{"formula": "W6Mn23", "sg": "R-3m", "case": "double counting: fixed, bands: pbesol, kelvin: 600", "xc": "PBEsol+DMFT at 600 K with a fixed double counting", "DMFT magnetic-ion character of the band-edge states (lesser of the two edge values, 0 if there is no gap or a broad band defines it) [%]": 0.00, "average long-lived magnetic moment of the Mn atoms from DMFT [μB]": 1.09}